Calculated properties

Formula & Space group & Functional & Saturation magnetic polarisation J$_s$ [T] & Spin polarization at the Fermi level [%] \\
\hline
Ni13Rh2 & P-1 & r2SCAN meta-GGA & 0.82 & -69 \\
orthorhombic Mo$_5$Mn & Cmmm, orthorhombic & r2SCAN meta-GGA & 0.29 & 14 \\